DFT results

| Formula | Space group | System | Theory | Remark | Result | measured |
|---|---|---|---|---|---|---|
| monoclinic HgCsFCl2 | P21/m | O substituting for F (O(F)), 1 in 6 | HSE06 hybrid DFT | doubtful | calculated largest gap near E_F 2.799 eV | - |
| orthorhombic LiH2OCl | Pmma | F substituting for O (F(O)), 1 in 8 | PBEsol+D3(BJ) | - | calculated largest gap near E_F 4.758 eV; calculated occupied-unoccupied gap 0.000 eV | - |
| PbSnS2 | R-3m | - | B3LYP | - | calculated largest gap near E_F 0.782 eV; calculated occupied-unoccupied gap 0.782 eV | PbSnS2 (Pnma): optical gap = 1.05 eV |
| tetragonal Rb3FrTe2 | P-4m2 | neutral vacant Te site (Va(Te)), 24-atom cell | r2SCAN meta-GGA | - | calculated largest gap near E_F 1.457 eV; calculated occupied-unoccupied gap 0.509 eV | - |